Formula, Space group, System, Functional, Remark, Result
"wurtzite-structure CdSe (P6₃mc) with an In concentration of 1.1×10²¹ cm⁻³, i.e. 6.25% of the Cd replaced", -, "periodically repeated neutral impurity, at the pure host's r2SCAN+rVV10 lattice constants, SOC not included", HSE06 on r2SCAN geometries, not checked against measurements, Fermi level relative to the conduction band minimum of the undoped host at the same electron concentration with a jellium background 1.591 eV
"hydroxylated hexagonal La2O3(0001), with 10.0 OH per nm²", -, "C atom (in C4H13HfN2O; bonded to 3 H and N; one of 4 alike) of the adsorbed product of the step O-Hf(NMe2)3* + H2O → O-Hf(NMe2)2(OH)* + HNMe2 (earlier: Hf(NMe2)4 binds at O-H and loses NMe2 as HNMe2), coverage 0.83 per nm²", r2SCAN on r2SCAN+rVV10 geometries, "one of several forms of this termination; the surface is metastable, as it has a lower form; the product may have lower forms", initial-state Bader charge of C (no core hole) 0.36 e; max–min spread in initial-state C 1s chemical shifts among like atoms 0.29 eV
tetragonal STO, -, "Ag substituting for Ti, total magnetic moment 2 μB for q = -1 and 1 μB for q = -2", r2SCAN + one-dimensional multiphonon theory with HSE06 coupling, "the carrier changes its orbital on the way; depends on the cell's size; may include a distortion of the host itself; other routes probably dominate; depends on where the coupling is taken; such values missed their lab check badly, and real capture can be far faster", "hole capture cross-section σp at 300 K via direct multiphonon emission, defect charge q = -2 before capture 1.7e-16 cm²"
monoclinic zirconium dioxide, "P2_1/c, #14", "complex of Ta substituting for Zr and H in an interstitial position, charge +1, spin 1/2, about C1 symmetry, nucleus: Zr with 7 O at 2.05 to 2.25 Å, 3.4 Å from the atom with the most spin", PBEsol on HSE06 geometries, hardly checked against measurements for such a metal; this charge is never the stable one; the isotropic part is numerically unsure by about 3 MHz; the isotropic part lacks core polarization, isotropic hyperfine parameter a for zirconium-91 -12.3 MHz
O_i in a-In-Ga-Zn-O (In:Ga:Zn = 2:1:3), -, averaged across sites, DD-PBE0 + transition-state theory with r2SCAN prefactors, a learned potential made the glass; not checked against measurements; it may sooner change its charge at some sites; a lower hop is often missed, "log10 Γ for the lowest-barrier hop of the extra oxide ion, Γ in s⁻¹, q = -2, 100 °C -0.3; log10 Γ for the lowest-barrier hop of the extra oxide ion, Γ in s⁻¹, q = -2, 250 °C 3.5; log10 Γ for the lowest-barrier hop of the extra oxide ion, Γ in s⁻¹, q = -2, 400 °C 5.6"
a-In–Ga–Zn–O with cation ratio In:Ga:Zn = 5:1:3, -, "O atom (of a hydroxyl; neighbours In at 2.24 Å (which has 5 O), In at 2.25 Å (6 O), In at 2.26 Å (5 O); H at 1.023 Å; 1.02 Å from the defect) at an O vacancy holding two H (charge +2; as one H on metal and a hydroxyl; the missing O was bonded to 2 In and 2 Zn; nearest metals In at 1.9 Å, Zn at 2.1 Å, Zn at 2.2 Å, In at 2.6 Å and Zn at 3.7 Å)", LAK on r2SCAN geometries, such values missed their lab check; a learned potential made the glass, C_Q(¹⁷O) -3.53 MHz; asymmetry parameter η of the electric field gradient tensor 0.66
product complex for the gas-phase abstraction reaction VOCl3 + SiCl3 → VOCl2 + SiCl4, -, spin-1/2 state, PW6B95-D3(BJ)//ωB97X-D3(BJ), not checked against measurements, ΔH_298 with respect to the isolated reactants -196.2 kJ mol⁻¹
Si/Ti-terminated C54-TiSi2(131) with one Ti atom at 2.8 Å depth replaced by Br, -, "shortest axis a, longest axis c, bromine relaxes out of the lattice site", BEEF-vdW on rescaled rev-vdW-DF2 geometries, "the same calculation in rev-vdW-DF2 missed its lab check on pure metals; a host atom moved far off its site; metastable, as a structure with a displaced host atom lies over 1 eV lower; reference state: a host atom moved far off its site; reference state: metastable, as a structure with a displaced host atom lies lower", segregation energy E_seg with respect to the same type of site at a depth of 4.6 Å (negative if this site is favoured) -0.19 eV
hydrogen at an interstitial site near the junction of orthorhombic-phase Hf0.5Zr0.5O2(100) and amorphous Al2O3, -, "depth of 1.4 Å in amorphous Al2O3 from interface 1, 1 O neighbor(s) in charge state +1, 1 Hf and 1 Zr neighbor(s) in charge state -1", HISS, "one site in one model; the H stays a proton, with its electrons on the stack's own atoms; its depth differs with its charge; the same calculation in HSE06 missed its lab check", "effective electron correlation energy, U_eff, of the defect in charge state 0 -2.11 eV"
gaseous TeCl(OSiMe3), -, name: chloro(trimethylsiloxo)tellurium, G0W0@ωB97X-D3(BJ)//ωB97X-D3(BJ), not checked against measurements, "ionization energy of occupied level 14, counted from the highest, degenerate levels grouped 19.8 eV; ionization energy of occupied level 15, counted from the highest, degenerate levels grouped 22.2 eV; ionization energy of occupied level 16, counted from the highest, degenerate levels grouped 23.1 eV; ionization energy of occupied level 17, counted from the highest, degenerate levels grouped 25.1 eV; ionization energy of occupied level 18, counted from the highest, degenerate levels grouped 30.1 eV"
post-reaction complex of the ligand exchange W(CH3)3Cl3 + Al(CH3)3 → W(CH3)4Cl2 + Al(CH3)2Cl in the gas phase, -, spin singlet, ωB97X-D3(BJ), -, length of the W–Cl bond that is cleaved in the reaction 2.64 Å; W-Cl MBO (bond broken on reaction) 0.51; length of the Al–C bond that is cleaved in the reaction 3.79 Å; Al-C MBO (bond broken on reaction) 0.00; d(W–C) for the bond formed by the reaction 2.16 Å; tungsten-carbon bond order from Mayer analysis for the bond that the reaction forms 1.13
bulk AlAs (F-43m) in which Mg substitutes for 6.25% of the Al (N_Mg = 1.4×10²¹ cm⁻³), -, "periodic dopants in charge state q = 0, undoped lattice parameters from r2SCAN, w/o SOC", r2SCAN meta-GGA, not checked against measurements, E_VBM − EF 0.189 eV; Fermi level position below the conduction band minimum 1.978 eV